DFT results

With HSE06 ΔSCF on r2SCAN+rVV10 geometries, we obtain for a surface Al atom (bonded to 3 O, and to O of the adsorbate; 0.2 Å below the adsorbate-free surface's top heavy atom) beside intact adsorbed EtOH on bare amorphous Al2O3 (coverage 0.90 per nm²) (remark: one small patch, and a learned potential made the glass; its calibration, in a metal, may not carry over; at best metastable, as a reacted form is lower) an Al 2p3/2 binding energy (referenced to the vacuum level of the adsorbate-free surface, calibrated to one measured line) of 79.47 eV.